Simulation summary

Crystal, Symmetry, Case, Theory, Remark, Result
Mg2NiAg, Fm-3m, "neutral vacancy on the magnesium sublattice (VMg), 32-atom simulation cell", DFT-HSE06, -, electronic density of states near the Fermi level (within about 0.4 eV) 0.347 states/eV per atom
Y3Ni2AuIn3, P31m, "neutral vacancy on the nickel sublattice (VNi), 27-atom simulation cell", HISS, -, electronic density of states near the Fermi level (within about 0.4 eV) 0.448 states/eV per atom
Sr2HfAlO6, Fm-3m, "Zr substituting for Sr, 1 in 8", DFT-r2SCAN, -, electronic density of states near the Fermi level (within about 0.4 eV) 0.440 states/eV per atom
hexagonal FeGe, P6/mmm, "Rh substituting for Ge (site 2 of 2), 1 in 18", DFT-PBEsol, -, electronic density of states near the Fermi level (within about 0.4 eV) 0.800 states/eV per atom; near-EF spin polarization -49.49 %; net μ_spin per cell 25.2 μB; maximum site-projected spin moment 1.480 μB
hollandite-type KCr4O8, -, "iron substituting for chromium (FeCr), doped with 12.5% iron", DFT-PBEsol, doubtful, electronic density of states near the Fermi level (within about 0.4 eV) 0.367 states/eV per atom; near-EF spin polarization 99.11 %; net μ_spin per cell 14 μB; maximum site-projected spin moment 1.968 μB
MgAgSe2O6, C2/m, "antimony substituting for selenium (SbSe), 1 of 6 replaced", DFT-HSE06, "doubtful: the average over energy may be far from the value at the Fermi level itself, and can even change the other way", electronic density of states near the Fermi level (within about 0.4 eV) 0.018 states/eV per atom
L12 TaRh3, Pm-3m, -, DFT-HSE06, -, electronic density of states near the Fermi level (within about 0.4 eV) 0.365 states/eV per atom
Pt2PdTe3Se3, P31m, -, MN15-L, -, electronic density of states near the Fermi level (within about 0.4 eV) 0.314 states/eV per atom